Cu1 Nb1 (#194) | TM | formation energy: 0.62 eV per atom
Pt3Pd6TlCd2 (C2/m) | MACE-MPA-0 (machine-learned potential) | formation energy: -0.20 eV per atom
KLi2SbSe3S (Cm) | r²SCAN | formation energy: -0.98 eV per atom
Hg3 S4 Sb1 (#215) | optB88-vdW | formation energy: -0.07 eV per atom
BiSbGeO5 (Cm) | r²SCAN+D3(BJ) (remark: doubtful: it includes the strain energy of another functional's geometry) | formation energy: -1.55 eV per atom
Cd2 Mg1 S2 Te1 (#119) | r²SCAN | formation energy: -0.98 eV per atom
C1 N3 Nb3 Ta1 (#156) | r²SCAN (remark: doubtful: it includes the strain energy of another functional's geometry) | formation energy: -0.71 eV per atom
Ag5 Hf6 Zn1 (#35) | LDA (remark: doubtful: it includes the strain energy of another functional's geometry) | formation energy: -0.13 eV per atom
Cd1 Ge1 Na2 S1 Se3 (#8) | vdW-DF3-opt1 | formation energy: -0.74 eV per atom
GeSiO4 (P21/c) | rev-vdW-DF2 (remark: doubtful: it includes the strain energy of another functional's geometry) | formation energy: -2.32 eV per atom
O2 Sr1 V1 (#166) | MS-B86bl (remark: not the ground state; doubtful: it includes the strain energy of another functional's geometry) | formation energy: -2.12 eV per atom
Ag4 In1 La1 (#216) | MACE-MPA-0 (machine-learned potential) | formation energy: -0.27 eV per atom
La1 P2 Pt2 Sr1 (#164) | vdW-DF2 (remark: doubtful: it includes the strain energy of another functional's geometry) | formation energy: -1.23 eV per atom
Si1 Ta1 Ti1 (#189) | HSE06 | formation energy: -0.72 eV per atom
Cs3 In2 Rb1 Te4 Tl2 (#6) | HSE06 | formation energy: -0.70 eV per atom
MgZn3Se4 (R3m) | PET-OMat-S (machine-learned potential) | formation energy: -0.84 eV per atom